1. HoRbCs2F6 in P21/c: HSE06 (remark: 4f levels left out) computed Eg^dir 8.57 eV
2. SnHfSe3 in Pnma: r2SCAN+rVV10 Pugh's ductility index (B/G) 1.61, longitudinal sound velocity vL 2.81 km/s, shear wave velocity 1.64 km/s, average sound speed v_avg 1.82 km/s, ΘD 181 K, minimal lattice thermal conductivity (k_min) 0.38 W m-1 K-1
3. AlHf4AsN2 in P-6m2: r²SCAN electric field gradient Vzz at Al -4.82 ×10²¹ V/m², ηQ(Al) 0.00, Al quadrupolar coupling constant CQ (absolute value) 17.1 MHz, highest Al NQR frequency 5.13 MHz, electric field gradient Vzz at As 2.21 ×10²¹ V/m², ηQ(As) 0.00
4. RuZr3O in Cmcm: r²SCAN interband ε2 at 0.5 eV 61, interband ε2 at 0.75 eV 44, interband ε2 at 1 eV 38, interband ε2 at 1.25 eV 28, interband ε2 at 1.5 eV 24, interband ε2 at 2 eV 21
5. C16H20Cl2N4O4 in C2: HSE06 computed Eg^dir 4.62 eV, computed band gap with SOC 4.51 eV
6. CaSrB2O5 in Pbca: HSE06 computed Eg^dir 6.56 eV, computed band gap with SOC 6.56 eV
7. Ca2ZnGa in Amm2: r²SCAN mean Bader effective charge QB of Ca 1.32 e, mean Bader effective charge QB of Zn -1.20 e, mean Bader effective charge QB of Ga -1.43 e
8. Sb3O7F in Cmmm: r²SCAN E_f -1.49 eV atom⁻¹